* CuPt3 in Pmmm: vdW-DF-C09 average DOS within approximately ±0.2 eV of the Fermi level 1.342 states/eV per atom, mean carrier speed at the Fermi energy 2.729 10⁵ m/s